DFT results

Formula, Case, Theory, Remark, Result
amorphous Si40O40N18C10H14 cell representing SiOCN with 11 at.% H, "reaction Si-O + HCl → Si-Cl + H-O of one molecule with one Si-O bond, attack on Si bonded to 3 O and 1 N, cleaving one typical 1.62 Å bond to O that bridges 2 Si at 120°", transition-state theory on r²SCAN+rVV10, "not checked against measurements; the glass is a bond-switching model; may be several orders of magnitude too high; rough, as the saddle's unstable mode wasn't resolved; the attacked bond doesn't fully break; a higher saddle may lie on the way; no tunnelling or back reaction", "log10(k/s⁻¹) at 25 °C, with the molecule already next to the bond -22.6; log10 of the reaction rate per bond in s⁻¹ at 25 °C, in equilibrium with the gas at 1 bar -26.9"
H diffusion away from the bulk at the Si-terminated TaSi2(10-12) surface, "most weakly bound H of a 9.8 atoms/nm² adlayer (10 per cell), others left on the surface, from its most stable site ≤2.15 Å deep to the most stable surface site, no tunneling", RPBE + harmonic transition-state theory on rescaled rev-vdW-DF2 geometries and vibrations, "not checked against measurements; metastable, as a structure with another adatom moved lies lower", log₁₀(k/s⁻¹) at 200 °C 10.9; log₁₀(k/s⁻¹) at 300 °C 11.3; log₁₀(k/s⁻¹) at 400 °C 11.6
glassy InGaZnO4, "reaction Zn-O + CH3OH → Zn-OCH3 + H-O of one molecule with one Zn-O bond, one scissile bond (1.97 Å, chosen for a low TS), attacked Zn center bound to 4 O, leaving-group O to 2 Zn and 2 In at 84°, 113° and 166° to the scissile bond", transition-state theory on r²SCAN+rVV10, "not checked against measurements; a learned potential made the glass; other bonds change too; the search is unsure in glasses with a metal; the highest of 2 saddles; includes the molecule's move from another atom, where it may react more easily; rough, as the saddle's unstable mode wasn't resolved; a higher saddle may lie on the way; no tunnelling or back reaction", "log10(k/s⁻¹) at 400 °C, with the molecule already next to the bond 12.4; log10(k/s⁻¹) at 900 °C, with the molecule already next to the bond 12.6"
outward diffusion of C at the ferromagnetic Ni(111) surface, "2.1 C atoms/nm², from its most stable site 2.15 to 4.3 Å deep to that up to 2.15 Å deep", r²SCAN+rVV10 + harmonic transition-state theory on rescaled rev-vdW-DF2 geometries and vibrations, the same calculation in rev-vdW-DF2 missed its lab check, log₁₀(k/s⁻¹) at 200 °C -8.3; log₁₀(k/s⁻¹) at 300 °C -4.6; log₁₀(k/s⁻¹) at 400 °C -2.0
inward diffusion of F at the Pd(111) surface, "the most weakly bound atom of an adsorbed layer of 5.0 F atoms/nm² (3 per cell), with the others left on the surface, from its most stable site on the surface to that 2.15 to 4.3 Å deep", r²SCAN+rVV10 + harmonic transition-state theory on rescaled rev-vdW-DF2 geometries and vibrations, not checked against measurements; the saddle leads to a state with a displaced host atom, log₁₀(k/s⁻¹) at 200 °C -22.6; log₁₀(k/s⁻¹) at 300 °C -16.5; log₁₀(k/s⁻¹) at 400 °C -12.2
near-surface diffusion of O deeper into Si/Ti-terminated TiSi(210), "axes b < c < a, the most weakly bound atom of an adsorbed layer of 10.3 O atoms/nm² (10 per cell), with the others left on the surface, from its most stable site up to 2.15 Å deep to that 2.15 to 4.3 Å deep", r²SCAN+rVV10 + harmonic transition-state theory on rescaled rev-vdW-DF2 geometries and vibrations, not checked against measurements, log₁₀(k/s⁻¹) at 200 °C -19.5; log₁₀(k/s⁻¹) at 300 °C -13.8; log₁₀(k/s⁻¹) at 400 °C -9.8
inward diffusion of O at the Ru(10-11) surface, "1.5 O atoms/nm², from its most stable site up to 2.15 Å deep to that 2.15 to 4.3 Å deep", BEEF-vdW + harmonic transition-state theory on rescaled rev-vdW-DF2 geometries and vibrations, the same calculation in rev-vdW-DF2 missed its lab check, log₁₀(k/s⁻¹) at 200 °C -9.9; log₁₀(k/s⁻¹) at 300 °C -5.9; log₁₀(k/s⁻¹) at 400 °C -3.1
glassy GeSe, "reaction Ge-Ge + H2O → Ge-OH + H-Ge of one molecule with one Ge-Ge bond, one typical site, d(Ge–Ge) = 2.5 Å, attacked Ge bound to 2 Se + 2 Ge, leaving Ge to 2 Se + 2 Ge, ∠(attacked–leaving–neighbor) = 92°, 99°, 144°", transition-state theory on r²SCAN+rVV10, not checked against measurements; a learned potential made the glass; may be several orders of magnitude too high; no tunnelling or back reaction, "log10(k/s⁻¹) at 25 °C, with the molecule already next to the bond -21.3; log10 of the reaction rate per bond in s⁻¹ at 25 °C, in equilibrium with the gas at 1 bar -21.4"